compound, symmetry, method, theoretical direct band gap [eV]
cesium potassium selenide (CsKSe), P4₂/mmc, PBEsol+D3(BJ), 1.704